Computed values

Compound  Space group  System  measured  Method  Remark  Result
Hf2SrBaO6(1 0 0) slab  #121  11.7 Å film  -  PBE  -  surface energy per unit area 1.15 J/m²
Ni3RuSi8  #65  neutral silicon-site vacancy (V_Si) (next to 2 Ni, 2 Ru and 6 Si), 24-atom cell  -  PBE  -  electronic density of states near the Fermi level (within about 0.4 eV) 0.302 states/eV per atom
Sr4SeS3  Pm-3m  -  -  PBEsol  doubtful: it includes the strain energy of another functional's geometry  E_mix (ref. SrSe and SrS, both Fm-3m) 11.03 meV atom⁻¹
Sr3CaSi8  C222  -  -  PBEsol  doubtful  electronic density of states near the Fermi level (within about 0.4 eV) 0.284 states/eV per atom
MgSbSe3  R-3  -  -  PBE+D3  -  computed bandgap 0.86 eV
BN  P-6m2  sheet, 3 layers  -  rev-vdW-DF2  -  VBM depth below vacuum 5.95 eV
MoW7  #115  -  -  AM05  -  electronic density of states near the Fermi level (within about 0.4 eV) 0.469 states/eV per atom
NbMoN2  #187  neutral molybdenum-site vacancy (V_Mo), 36-atom cell  -  PBE  doubtful  electronic density of states near the Fermi level (within about 0.4 eV) 0.329 states/eV per atom
Co  Fm-3m  (111) surface, 4.0 Å film  -  PW91  -  magnetic moment per atom 1.67 μB/atom
TiGeSi(0 0 1) slab  #15  8.7 Å film  -  RPBE  -  electronic density of states near the Fermi level (within about 0.2 eV) 0.740 states/eV per atom
GaInSe2  -  neutral selenium-site vacancy (V_Se) (next to 3 Ga) in a sheet, under +2% of biaxial strain in its plane, 36-atom cell  -  PBEsol  -  thickness between the outermost atoms 5.242 Å; mean outward relaxation of the nearest neighbours around the defect -0.201 Å; maximum change in position of a host atom 0.228 Å
ZrHfCo4Si4  #65  -  -  PBE  -  E_f -0.79 eV per atom
hexagonal Gd2O3  -  -  Gd2O3 (Ia-3): density 7.41 g/cm³ (288 to 298 K)  PBEsol  -  lattice constant a 3.705 Å; length of lattice vector c 5.834 Å; calculated density 8.678 g/cm³; average nearest-neighbor distance 2.299 Å; closest atom–atom distance 2.229 Å
SnSTe  -  atomically thin sheet  -  PBE  doubtful  electronic density of states near the Fermi level (within about 0.4 eV) 0.363 states/eV per atom
Al  -  (0001) slab, about 7 Å thick, with In for the outermost Al  -  PBE  doubtful  work function 3.90 eV
ZnMgO2(1 0 0) slab  #65  3.9 Å film  -  SevenNet-l3i5 (machine-learned potential)  -  surface energy per unit area 2.57 J/m²
ilmenite-type MnNiO3  R-3  neutral O vacancy, 40-atom cell  -  r²SCAN+rVV10  -  total magnetic moment per cell 10 μB; maximum local spin moment 3.408 μB
diaspore (HAlO2)  Pnma  (010) surface, 7.1 Å film  -  PBE0@PBE  -  electron affinity (EA) 1.87 eV
WTaSe4  #187  chlorine incorporated on the selenium sublattice (Cl_Se) (next to 3 W), under +0.5% of biaxial strain in the (0001) plane, 1 in 16  -  PBE  doubtful: it includes the strain energy of another functional's geometry  substitution energy 0.67 eV
Al3Ga3As3Sb2P  #157  -  -  LDA  -  volume per atom 23.6 Å³/atom
α-SnSe  Pnma  sheet, 4 layers  -  LDA  -  energy of cleavage 0.39 J/m²
Al2Co(11-20) slab  #164  6.9 Å film  -  PBEsol  -  work function 4.16 eV
MgSiO3  R3c  neutral Si-on-Mg antisite, 40-atom cell, from the pure elements  -  PBEsol+D3(BJ)  doubtful: it includes the strain energy of another functional's geometry  E_form 5.78 eV
VReSi4  C2/m  (100) surface, 15.4 Å film  -  PBEsol  -  electronic density of states near the Fermi level (within about 0.2 eV) 0.453 states/eV per atom